{"compound": "rhombohedral BCZr2", "space_group": "R-3m, No. 166", "system": "(10-10) surface, 3.9 Å slab", "method": "DFT-PBE", "DOS within ~0.2 eV of EF [states/eV per atom]": 0.365}
{"compound": "SnSi2Ge3", "space_group": "P3m1", "system": "neutral Li interstitial, 24-atom cell", "method": "DFT-PBEsol", "remark": "doubtful", "DOS within ~0.4 eV of EF [states/eV per atom]": 0.154}
{"compound": "rhombohedral Bi2GeTe4", "space_group": "R-3m, No. 166", "system": "two-dimensional structure, thickness of 2 layers", "method": "vdW-DF-cx", "conduction band minimum below the vacuum level [eV]": 4.18}
{"compound": "ζ′-Au5Sn", "system": "Ga atom occupying a Sn lattice site (Ga_{Sn}), 1 of 4 replaced", "method": "PET-OMat-S (machine-learned potential)", "substitution energy [eV]": -0.04}
{"compound": "C54 titanium digermanide", "space_group": "Fddd, No. 70", "system": "(100) surface, 8.7 Å slab", "method": "DFT (LDA)", "DOS within ~0.2 eV of EF [states/eV per atom]": 0.666}
{"compound": "cubic MoRu3", "space_group": "Fm-3m, No. 225", "method": "RPBE", "magnetization M [μB/atom]": 0.63}
{"compound": "BiSbTe3", "space_group": "R3m", "system": "sheet, 2 layers", "method": "PBE0@PBE", "remark": "doubtful", "conduction band minimum below the vacuum level [eV]": 3.96}
{"compound": "rhombohedral GST-124 (GeSb2Te4)", "space_group": "R3m, No. 160", "method": "PET-OMat-S (machine-learned potential)", "remark": "doubtful: it includes the strain energy of another functional's geometry", "formation energy per atom [eV per atom]": -0.11, "measured": "GeSb2Te4 (phase not stated): formation enthalpy -92 kJ/mol"}